Calculated properties

1. a-Ga-Zn-O (cation ratio Ga:Zn = 2:1), O atom (bonded to 3 Ga at 1.82 to 2.20 Å), pristine, quenched model 2: r2SCAN with semicore states (remark: such values missed their lab check; a learned potential made the glass; the sign means little, as η is near 1) quadrupole coupling C_Q of ¹⁷O -4.71 MHz
2. amorphous oxide with a metal composition of In:Ga:Zn = 5:1:3, O atom (bonded to 2 In and 2 Zn; 3.38 Å from the defect) at interstitial H (charge +1; as a hydroxyl; nearest metals Ga at 2.4 Å, Zn at 2.5 Å, Zn at 2.6 Å, Zn at 3.1 Å and Ga at 3.2 Å): LAK on r2SCAN geometries (remark: such values missed their lab check; a learned potential made the glass; includes a lasting rearrangement of the glass) quadrupole coupling C_Q of ¹⁷O 2.55 MHz
3. amorphous Ga-Zn oxide (Ga:Zn = 1:2), O atom (bonded to 1 Ga and 2 Zn at 1.78 to 1.96 Å), defect-free, quenched sample 2: HSE06 on r2SCAN geometries (remark: such values missed their lab check; a learned potential made the glass) quadrupole coupling C_Q of ¹⁷O 5.67 MHz
4. amorphous In-Ga-Zn oxide (In:Ga:Zn = 1:1:2), O atom (bonded to 2 In and 1 Zn; 3.69 Å from the defect) at an O vacancy holding one H (charge -1; as H on metal; the missing O was bonded to 2 In and 2 Zn; nearest metals In at 1.7 Å, Zn at 1.9 Å, Zn at 2.0 Å, Zn at 2.6 Å and Zn at 3.3 Å): r2SCAN (remark: such values missed their lab check; a learned potential made the glass; it may ionize in a larger cell; metals trap two of the electrons, and in HSE06 such forms are almost never as stable as charge +1; includes a lasting rearrangement of the glass; the sign means little, as η is near 1) quadrupole coupling C_Q of ¹⁷O 2.89 MHz, field-gradient asymmetry η 0.94
5. amorphous InGaZnO4 of low density (4.75 g/cm³), O atom (bonded to 1 In and 2 Ga; 2.78 Å from the defect) at an O vacancy holding one H (charge +1; as H on metal; the missing O was bonded to 1 Ga and 3 Zn; nearest metals Ga at 1.7 Å, Zn at 2.0 Å, Zn at 2.3 Å, Zn at 2.6 Å and Ga at 3.8 Å): HSE06 on r2SCAN geometries (remark: such values missed their lab check; a learned potential made the glass) quadrupole coupling C_Q of ¹⁷O 4.49 MHz
6. amorphous oxide with a metal composition of In:Ga:Zn = 2:1:1, O atom (bonded to 1 In and 3 Zn; 3.56 Å from the defect) at interstitial H (charge -1; as a hydroxyl; nearest metals Zn at 2.3 Å, In at 2.6 Å, In at 2.7 Å, In at 3.0 Å and In at 3.0 Å): HSE06 on r2SCAN geometries (remark: such values missed their lab check; a learned potential made the glass; it may ionize in a larger cell; metals trap two of the electrons, and in HSE06 such forms are almost never as stable as charge +1) quadrupole coupling C_Q of ¹⁷O 3.60 MHz
7. amorphous oxide with a metal composition of In:Ga:Zn = 2:1:3, O atom (neighbours Zn at 1.96 Å (which has 4 O), In at 2.05 Å (4 O), Zn at 2.13 Å (5 O), In at 2.15 Å (6 O); 3.6 Å from the defect) at an O vacancy holding one H (charge -1; as H on metal; the missing O was bonded to 1 In and 2 Zn; nearest metals Zn at 1.9 Å, Zn at 2.2 Å, In at 2.4 Å, In at 2.8 Å and Zn at 3.1 Å): LAK on r2SCAN geometries (remark: such values missed their lab check; a learned potential made the glass; it may ionize in a larger cell; metals trap two of the electrons, and in HSE06 such forms are almost never as stable as charge +1) quadrupole coupling C_Q of ¹⁷O 2.72 MHz, field-gradient asymmetry η 0.59
8. a-In-Zn-O (cation ratio In:Zn = 1:1), O atom (bonded to 2 In and 2 Zn; 3.82 Å from the defect) at an O vacancy holding one H (charge +1; as H on metal; the missing O was bonded to 1 In and 3 Zn; nearest metals Zn at 1.7 Å, In at 2.2 Å, Zn at 2.4 Å, Zn at 2.5 Å and In at 3.3 Å): r2SCAN (remark: such values missed their lab check; a learned potential made the glass) quadrupole coupling C_Q of ¹⁷O 3.45 MHz, field-gradient asymmetry η 0.82
9. amorphous oxide with a metal composition of In:Ga:Zn = 3:1:2, O atom (bonded to 4 In; 2.96 Å from the defect) at interstitial H (charge -1; as H on metal; nearest metals Ga at 1.8 Å, In at 1.8 Å, Zn at 2.9 Å, In at 3.0 Å and In at 3.3 Å): LAK on r2SCAN geometries (remark: such values missed their lab check; a learned potential made the glass; usually not the lowest form at this charge) quadrupole coupling C_Q of ¹⁷O 1.23 MHz
10. amorphous oxide with a metal composition of In:Ga:Zn = 4:2:3, O atom (bonded to 2 In and 1 Ga; to 3 In and 1 Ga without the defect; 3.36 Å from the defect) at interstitial H (charge -1; as a hydroxyl; nearest metals Zn at 2.5 Å, In at 2.7 Å, In at 2.7 Å, In at 2.9 Å and Ga at 3.1 Å): r2SCAN (remark: such values missed their lab check; a learned potential made the glass; it may ionize in a larger cell; metals trap two of the electrons, and in HSE06 such forms are almost never as stable as charge +1; the sign means little, as η is near 1) quadrupole coupling C_Q of ¹⁷O -3.99 MHz, field-gradient asymmetry η 0.97
11. amorphous Ga₂O₃ (a-Ga₂O₃), O atom (bonded to 3 Ga at 1.82 to 2.01 Å) (the lower in coupling of 2 such), pristine, quenched model 4: r2SCAN (remark: such values missed their lab check; a learned potential made the glass) quadrupole coupling C_Q of ¹⁷O 5.68 MHz, field-gradient asymmetry η 0.52
12. amorphous oxide with a metal composition of In:Ga:Zn = 3:2:1, O atom (of a hydroxyl; neighbours Ga at 2.15 Å (which has 6 O), In at 2.26 Å (5 O), In at 2.40 Å (5 O); H at 0.998 Å; 1.0 Å from the defect) at interstitial H (charge -1; as a hydroxyl; nearest metals Ga at 2.4 Å, Zn at 2.6 Å, In at 2.7 Å, Ga at 2.8 Å and In at 2.9 Å): HSE06 on r2SCAN geometries (remark: such values missed their lab check; a learned potential made the glass; it may ionize in a larger cell; metals trap two of the electrons, and in HSE06 such forms are almost never as stable as charge +1) quadrupole coupling C_Q of ¹⁷O -4.39 MHz, field-gradient asymmetry η 0.67
13. amorphous oxide with a metal composition of In:Ga:Zn = 1:3:2, O atom (bonded to 2 In, 1 Ga and 1 Zn; 3.23 Å from the defect) at an O vacancy holding two H (charge +2; as one H on metal and a hydroxyl; the missing O was bonded to 2 In, 1 Ga and 1 Zn; nearest metals Ga at 1.7 Å, In at 2.2 Å, Zn at 2.6 Å, In at 2.7 Å and Ga at 3.7 Å): LAK on r2SCAN geometries (remark: such values missed their lab check; a learned potential made the glass) quadrupole coupling C_Q of ¹⁷O -2.61 MHz
14. amorphous oxide with a metal composition of In:Ga:Zn = 2:1:2, O atom (bonded to 2 In and 2 Zn; 3.31 Å from the defect) at an O vacancy (charge +2; the missing O was bonded to 2 In and 2 Zn; nearest metals Zn at 1.8 Å, In at 2.3 Å, Zn at 2.9 Å, In at 2.9 Å and Zn at 3.2 Å): HSE06 on r2SCAN geometries (remark: such values missed their lab check; a learned potential made the glass) quadrupole coupling C_Q of ¹⁷O -1.35 MHz
15. a-In-Ga-O (cation ratio In:Ga = 1:1), O atom (bonded to 3 In; 3.11 Å from the defect) at an O vacancy holding one H (charge -1; as H on metal; the missing O was bonded to 2 In and 1 Ga; nearest metals In at 1.8 Å, In at 2.1 Å, Ga at 2.1 Å, In at 3.7 Å and Ga at 3.7 Å): LAK on r2SCAN geometries (remark: such values missed their lab check; a learned potential made the glass; metals trap two of the electrons, and in HSE06 such forms are almost never as stable as charge +1) quadrupole coupling C_Q of ¹⁷O 5.17 MHz
16. amorphous In-Ga-Zn oxide (In:Ga:Zn = 1:2:1), O atom (bonded to 2 In and 1 Ga at 1.94 to 2.14 Å), defect-free, quenched sample 3: r2SCAN (remark: such values missed their lab check; a learned potential made the glass) quadrupole coupling C_Q of ¹⁷O 3.00 MHz, field-gradient asymmetry η 0.76
17. amorphous In-Ga-Zn oxide (In:Ga:Zn = 2:3:1), O atom (bonded to 2 Ga and 1 Zn; 1.90 Å from the defect) at interstitial H (charge +1; as a hydroxyl; nearest metals Ga at 2.4 Å, Ga at 2.5 Å, Ga at 2.8 Å, Ga at 2.8 Å and In at 3.2 Å): LAK on r2SCAN geometries (remark: such values missed their lab check; a learned potential made the glass) quadrupole coupling C_Q of ¹⁷O -3.57 MHz
18. amorphous oxide with a metal composition of In:Ga:Zn = 1:1:4, O atom (bonded to 4 Zn at 1.92 to 2.07 Å), pristine, quenched model 4: r2SCAN with semicore states (remark: such values missed their lab check; a learned potential made the glass) quadrupole coupling C_Q of ¹⁷O 1.22 MHz
19. amorphous oxide with a metal composition of In:Ga:Zn = 3:1:1, O atom (bonded to 3 In and 1 Zn; 3.85 Å from the defect) at interstitial H (charge -1; as a hydroxyl; nearest metals In at 2.6 Å, In at 2.6 Å, In at 3.2 Å, Ga at 3.3 Å and Zn at 3.7 Å): r2SCAN (remark: such values missed their lab check; a learned potential made the glass; metals trap two of the electrons, and in HSE06 such forms are almost never as stable as charge +1) quadrupole coupling C_Q of ¹⁷O 2.54 MHz, field-gradient asymmetry η 0.72
20. amorphous In-Ga oxide (In:Ga = 1:5), O atom (bonded to 2 In and 2 Ga at 1.97 to 2.22 Å), defect-free, quenched sample 2: r2SCAN with semicore states (remark: such values missed their lab check; a learned potential made the glass) quadrupole coupling C_Q of ¹⁷O 1.77 MHz
21. amorphous oxide with a metal composition of In:Ga:Zn = 2:2:1, O atom (bonded to 1 In, 1 Ga and 2 Zn; 3.15 Å from the defect) at interstitial H (charge +1; as a hydroxyl; nearest metals Ga at 2.3 Å, Zn at 2.5 Å, Zn at 2.9 Å, In at 3.0 Å and In at 3.1 Å): LAK on r2SCAN geometries (remark: such values missed their lab check; a learned potential made the glass) quadrupole coupling C_Q of ¹⁷O 1.36 MHz
22. amorphous oxide with a metal composition of In:Ga:Zn = 10:1:1, O atom (bonded to 3 In and 1 Ga; 3.76 Å from the defect) at an O vacancy (charge +2; the missing O was bonded to 3 In and 1 Zn; nearest metals Zn at 2.1 Å, In at 2.2 Å, In at 2.3 Å, In at 2.3 Å and Ga at 3.4 Å): LAK on r2SCAN geometries (remark: such values missed their lab check; a learned potential made the glass) quadrupole coupling C_Q of ¹⁷O -1.24 MHz
23. a-In-Zn-O (cation ratio In:Zn = 1:5), O atom (bonded to 1 In and 3 Zn at 1.94 to 2.12 Å), pristine, quenched model 2: r2SCAN with semicore states (remark: such values missed their lab check; a learned potential made the glass) quadrupole coupling C_Q of ¹⁷O 1.91 MHz